Simulation summary

Sn2Si7C (P1, triclinic), +2.4% (001) biaxial strain by PBEsol (remark: doubtful: it relaxed to a cell whose proportions differ from the given one's by over 8%) -> calculated band gap 0.00 eV
K2SbNbO6 (P4/mmm, tetragonal) by PBE -> calculated band gap 0.30 eV